With r2SCAN, we obtain for an O atom (bonded to 3 In and 1 Ga; 3.86 Å from the defect) at interstitial H (charge +1; as a hydroxyl; nearest metals Ga at 2.5 Å, In at 2.7 Å, Zn at 2.8 Å, Ga at 3.1 Å and In at 3.1 Å) in non-crystalline In–Ga–Zn oxide with [In]:[Ga]:[Zn] = 3:2:1 (remark: not checked against measurements; a learned potential made the glass; includes a lasting rearrangement of the glass; without the cell's charged background, about 0.2 eV higher per unit of positive charge; with the core hole its sign may differ) a ΔEB(O 1s, initial state) with respect to the pristine-film O average of -0.09 eV and an initial-state O 1s core-level binding energy shift relative to the same atom in the defect-free structure of 0.03 eV.
With r2SCAN, we obtain for an O atom (bonded to 1 In and 2 Zn; 3.44 Å from the defect) at interstitial H (charge -1; as a hydroxyl; nearest metals Ga at 2.6 Å, Ga at 2.7 Å, In at 2.7 Å, In at 2.8 Å and In at 3.2 Å) in non-crystalline In–Ga–Zn oxide with [In]:[Ga]:[Zn] = 3:1:1 (remark: not checked against measurements; a learned potential made the glass; metals trap two of the electrons, and in HSE06 such forms are almost never as stable as charge +1; without the cell's charged background, about 0.2 eV higher per unit of positive charge; with the core hole its sign may differ) a ΔEB(O 1s, initial state) with respect to the pristine-film O average of -0.57 eV and an initial-state O 1s core-level binding energy shift relative to the same atom in the defect-free structure of 0.04 eV.
Calculations on an O atom (bonded to 1 Ga and 3 Zn; 3.26 Å from the defect) at an O vacancy holding two H (charge 0; as two H on metals; the missing O was bonded to 2 Ga and 1 Zn; nearest metals Ga at 1.7 Å, Ga at 2.0 Å, Zn at 2.4 Å, Zn at 3.0 Å and Zn at 3.3 Å) in amorphous ternary oxide containing gallium and zinc in a mole ratio of 1 to 1 with r2SCAN (remark: not checked against measurements; a learned potential made the glass; with the core hole its sign may differ) yield a ΔEB(O 1s, initial state) with respect to the pristine-film O average of 0.23 eV and an initial-state O 1s core-level binding energy shift relative to the same atom in the defect-free structure of 0.07 eV.
With r2SCAN, we obtain for an O atom (bonded to 2 In and 1 Ga; 3.04 Å from the defect) at an O vacancy holding one H (charge -1; as H on metal; the missing O was bonded to 1 In and 2 Ga; nearest metals Ga at 1.8 Å, Ga at 2.0 Å, In at 2.4 Å, Ga at 2.8 Å and In at 3.1 Å) in amorphous ternary oxide containing indium and gallium in a mole ratio of 2 to 1 (remark: not checked against measurements; a learned potential made the glass; it may ionize in a larger cell; metals trap two of the electrons, and in HSE06 such forms are almost never as stable as charge +1; without the cell's charged background, about 0.2 eV higher per unit of positive charge; with the core hole its sign may differ) a ΔEB(O 1s, initial state) with respect to the pristine-film O average of 0.01 eV and an initial-state O 1s core-level binding energy shift relative to the same atom in the defect-free structure of -0.19 eV.
Calculations on an O atom (neighbours Zn at 1.86 Å (which has 3 O), In at 2.07 Å (4 O), In at 2.11 Å (5 O); 2.5 Å from the defect) at an O vacancy holding one H (charge +1; as H on metal; the missing O was bonded to 3 In and 1 Ga; nearest metals Ga at 1.7 Å, In at 2.4 Å, In at 2.4 Å, In at 2.8 Å and Zn at 3.5 Å) in non-crystalline In–Ga–Zn oxide with [In]:[Ga]:[Zn] = 5:1:6 with r2SCAN (remark: not checked against measurements; a learned potential made the glass; without the cell's charged background, about 0.2 eV higher per unit of positive charge; with the core hole its sign may differ) yield a ΔEB(O 1s, initial state) with respect to the pristine-film O average of 0.10 eV and an initial-state O 1s core-level binding energy shift relative to the same atom in the defect-free structure of 0.51 eV.
With r2SCAN, we obtain for an O atom (bonded to 2 In and 2 Zn; 3.79 Å from the defect) at an O vacancy holding one H (charge +1; as H on metal; the missing O was bonded to 1 In and 3 Zn; nearest metals Zn at 2.0 Å, Zn at 2.1 Å, In at 2.4 Å, Zn at 2.8 Å and Zn at 3.4 Å) in amorphous In-Zn oxide (In:Zn = 1:3) (remark: not checked against measurements; a learned potential made the glass; without the cell's charged background, about 0.2 eV higher per unit of positive charge; with the core hole its sign may differ) a ΔEB(O 1s, initial state) with respect to the pristine-film O average of -0.57 eV and an initial-state O 1s core-level binding energy shift relative to the same atom in the defect-free structure of 0.04 eV.
With r2SCAN, we obtain for an O atom (bonded to 2 In and 2 Zn; 3.14 Å from the defect) at interstitial H (charge -1; as H on metal; nearest metals In at 1.9 Å, In at 2.0 Å, Zn at 2.8 Å, In at 2.9 Å and Zn at 3.1 Å) in amorphous ternary oxide containing indium and zinc in a mole ratio of 1 to 2 (remark: not checked against measurements; a learned potential made the glass; usually not the lowest form at this charge; without the cell's charged background, about 0.2 eV higher per unit of positive charge; with the core hole its sign may differ) a ΔEB(O 1s, initial state) with respect to the pristine-film O average of -0.08 eV and an initial-state O 1s core-level binding energy shift relative to the same atom in the defect-free structure of -0.13 eV.
Calculations on an O atom (bonded to 2 In and 1 Zn; to 2 In and 2 Zn without the defect; 2.76 Å from the defect) at an O vacancy holding one H (charge -1; as H on metal; the missing O was bonded to 2 In and 1 Zn; nearest metals In at 1.7 Å, Zn at 1.8 Å, In at 2.6 Å, Zn at 2.8 Å and In at 3.0 Å) in amorphous ternary oxide containing indium and zinc in a mole ratio of 1 to 5 with r2SCAN (remark: not checked against measurements; a learned potential made the glass; it may ionize in a larger cell; metals trap two of the electrons, and in HSE06 such forms are almost never as stable as charge +1; without the cell's charged background, about 0.2 eV higher per unit of positive charge; with the core hole its sign may differ) yield a ΔEB(O 1s, initial state) with respect to the pristine-film O average of -0.33 eV and an initial-state O 1s core-level binding energy shift relative to the same atom in the defect-free structure of 0.23 eV.